When Pt$_4$AsP$_6$N in #1 is calculated with r2SCAN, the mean nearest-neighbor distance d$_{NN}$(As) is 2.234 angstrom. When TiZnNi$_6$ in #65 is calculated with r2SCAN (remark: without LO-TO splitting), the highest-frequency Γ mode without LO–TO splitting is 283 cm^-1.